First-principles data

* Ga vacancy near the interface of Al2O3 on GaN(0001), d = 3.4 Å from interface 1 into GaN, (0001) Ga-face of GaN abutting Al₂O₃, NN: 4 N: TASK (remark: one site in one model; a metastable level in HSE06; the defect moves or rebonds away from this site; includes a wider rearrangement of the stack; not converged with the cell's size; the same calculation in HSE06 missed its lab check) energy of the +2/+1 transition level relative to the valence-band edge of GaN 2.51 eV